Calculations on a (110)-oriented surface of SrSn<sub>2</sub>Te<sub>3</sub> (Pmc2<sub>1</sub>, No. 26) (4.0 Å film) with DFT-HSE06 yield a calculated band gap E<sub>g</sub> of 1.83 eV. With r2SCAN+D3(BJ), we obtain for a neutral Bi vacancy in a sheet of BiRhBr6 (32-atom cell, from the pure elements) (remark: doubtful: it includes the strain energy of another functional's geometry) a formation energy of 5.07 eV. Calculations on the point defect V<sub>Ga</sub><sup>0</sup> (site 1 of 5) in In<sub>2</sub>Ga<sub>5</sub>P<sub>6</sub>As (P1, No. 1) (42-atom cell) with DFT-HSE06 (remark: doubtful: the moment doesn't fit the electron count, so bands are partly filled on this k-mesh) yield a calculated largest eigenvalue gap in the neighborhood of the Fermi level of 1.484 eV, a calculated electronic gap between occupied and empty levels of 0.000 eV, a net spin magnetisation per cell of 1.25 Bohr magnetons and a maximum atom-resolved spin moment of 0.300 Bohr magnetons. Calculations on the point defect Lu<sub>La</sub> in SrLaAuIn (F-43m, No. 216) (1 in 8) with PET-OMat-S (machine-learned potential) yield a substitution energy of 0.38 eV. Calculations on the point defect Sc<sub>Zn</sub><sup>0</sup> (site 4 of 4) in Mg<sub>3</sub>ScZn<sub>8</sub> (P3m1, No. 156) (36-atom cell) with DFT-r2SCAN yield a mean outward relaxation of the nearest neighbours around the defect of 0.075 angstrom and a maximum atomic displacement in the host lattice of 0.150 angstrom. With PBEsol+DMFT, we obtain for CaMn<sub>2</sub>NAs (Cmcm, No. 63) a maximum long-time d-shell magnetic moment in the paramagnetic phase of 4.347 Bohr magnetons and a maximum instantaneous local moment of a d shell of 4.422 Bohr magnetons. With DFT-HSE06, we obtain for a (10-10)-oriented surface of Ca<sub>3</sub>Pd<sub>2</sub>Ga<sub>3</sub>Ge (P-62m, No. 189) (6.3 Å film) a N(E) within ~0.2 eV of E<sub>F</sub> of 0.310 states/eV per atom. Calculations on the point defect Hf<sub>V</sub> in Nb<sub>2</sub>VMo (F-43m, No. 216) (1 in 8) with DFT (LDA) yield a N(E) within ~0.4 eV of E<sub>F</sub> of 1.242 states/eV per atom. Calculations on a (110) thin film of Al<sub>2</sub>SbBi (about 9 Å thick, with P for the outermost Bi) with DFT-PBEsol yield an EA of 4.24 eV. With DFT-HSE06, we obtain for the (110) surface of GdPtSi (I41md) (4.3 Å film) a WF of 3.55 eV. Calculations on the point defect V<sub>O</sub><sup>0</sup> (site 5 of 5) in Mg<sub>2</sub>AsPO<sub>7</sub> (Cm, No. 8) (55-atom cell, from the pure elements) with rMS-RPBEl (remark: doubtful: it includes the strain energy of another functional's geometry) yield a formation energy of 1.73 eV. With DFT-PBEsol, we obtain for Fe<sub>3</sub>Ir (R-3m, No. 166) a N(E) within ~0.2 eV of E<sub>F</sub> of 0.795 states/eV per atom, a ⟨v<sub>F</sub>⟩ of 3.744 10⁵ m/s, a spin polarisation of the electronic states near the Fermi level of 1.53 %, a G<sub>Hill</sub> of 93.08 GPa, a Young's modulus E in the Hill approximation of 245.3 GPa and an elastic stiffness constant C<sub>11</sub> of 389.6 GPa. With DFT-PBEsol, we obtain for Pb substituting for Ge in Cd2GeAs4 (Pnma) (1 in 4) a calculated electronic gap between occupied and empty levels of 0.156 eV. With DFT-HSE06, we obtain for a (010)-oriented surface of GeSiO<sub>4</sub> (Cmmm, No. 65) (6.1 Å film) a mean nearest-neighbour (NN) spacing of 1.767 angstrom, a film thickness (nucleus to nucleus) of 5.559 angstrom and a min. internuclear distance of 1.674 angstrom. With DFT-HSE06, we obtain for a (311)-oriented surface of fcc Ir (6.9 Å film) a calculated band gap E<sub>g</sub> of 0.00 eV. In experiments on bulk Ir (fcc, Fm-3m), the band gap is 0 eV (a metal, no gap). With vdW-DF3-opt2, we obtain for the point defect Mn<sub>Mo</sub> (next to 8 Mo) in NbMo<sub>3</sub> (Fm-3m, No. 225) (16.7% Mn) (remark: doubtful: the average over energy may be far from the value at the Fermi level itself, and can even change the other way) a N(E) within ~0.4 eV of E<sub>F</sub> of 0.712 states/eV per atom. Calculations on the point defect Vac<sub>O</sub><sup>0</sup> (next to 2 Nb and 1 V) in VNbO<sub>4</sub> (Pmma, No. 51) (24-atom cell, from the pure elements) with DFT-PBEsol yield a formation energy of 5.21 eV. Calculations on the point defect V<sub>S</sub><sup>0</sup> (site 2 of 4) in W<sub>2</sub>S<sub>2</sub>SeTe (P3m1, No. 156) (36-atom cell, from the pure elements) with rVV10 yield a formation energy of 3.64 eV. Calculations on the point defect Sr<sub>Na</sub><sup>0</sup> in NaSr<sub>2</sub>RuO<sub>6</sub> (P2<sub>1</sub>/c, No. 14) (40-atom cell, from the pure elements) with DFT-HSE06 (remark: doubtful: it includes the strain energy of another functional's geometry) yield a formation energy of -3.14 eV. Calculations on Fe4PdNi5 (Pmmm) with WC yield a calculated band gap E<sub>g</sub> of 0.00 eV. Calculations on the (100) surface of InGa2Sn (P4/nmm) (4.9 Å film) with DFT-r2SCAN yield a WF of 4.38 eV. With DFT (LDA), we obtain for the point defect V<sub>N</sub><sup>0</sup> in Ga<sub>2</sub>NAs (R3m, No. 160) (28-atom cell) (remark: doubtful) a N(E) within ~0.4 eV of E<sub>F</sub> of 0.173 states/eV per atom. With PBEsol+DMFT, we obtain for a (001)-oriented surface of FePt<sub>2</sub> (I4<sub>1</sub>/amd, No. 141) (11.5 Å film) a maximum long-time d-shell magnetic moment in the paramagnetic phase of 3.025 Bohr magnetons and a maximum instantaneous local moment of a d shell of 3.129 Bohr magnetons. Calculations on the point defect V<sub>Se</sub><sup>0</sup> in Sn<sub>4</sub>S<sub>3</sub>SeTe<sub>4</sub> (Cm, No. 8) (48-atom cell) with DFT-r2SCAN yield a N(E) within ~0.4 eV of E<sub>F</sub> of 0.238 states/eV per atom.